| Compound | System | Functional | Remark | Result |
|---|---|---|---|---|
| reaction Hf(MeCp)(CH3)* → Hf(CH3)* + (MeCp)* on Hf/N-terminated HfN(100) | - | r²SCAN+rVV10//rev-vdW-DF2 | this method puts whole depositions too far uphill | reaction energy at infinite separation of the adsorbed species 1.24 eV |
| clean (111) surface of platinum | O atom (bonded to 3 Pt of the surface) of the adsorbed product of the step OMe* → O* + CH3* (earlier: OMe is adsorbed alone), surface concentration Γ = 0.94 nm⁻² | PBEsol ΔSCF on r²SCAN+rVV10 geometries | not checked against measurements; the program warned about the relaxation's electronic state; the product may have lower forms | core-level O 1s binding-energy shift (relative to O bonded to H and C in gaseous MeOH, after adding the adsorbate-free surface's work function) -3.11 eV |